Benchmark for NpTe2 (P4/nmm)

Lattice constant a. Experiment gives 4.424 Å (ZrSiS type). Calculations give 4.359 Å with DFT-PBEsol.

Lattice constant c. Measurements give 9.004 Å (ZrSiS type). Calculations give 8.613 Å with DFT-PBEsol.